Calculated properties

DFT-HSE06 run on wurtzite ZnO (P63mc), Ni on Zn's site, charge +1, spin 3/2, about C3v symmetry, nucleus: Zn with 4 O at 1.95 to 2.03 Å, 3.25 Å from the atom with the most spin, mean of 6 alike finished: quadrupole coupling eQVzz/h of ⁶⁷Zn = 11.3 MHz, field-gradient asymmetry η = 0.21, net spin on the atom (in its Voronoi cell) = 0.004 electrons, net s spin on the atom (in its PAW sphere) = -0.001 electrons, net d spin on the atom (in its PAW sphere) = 0.004 electrons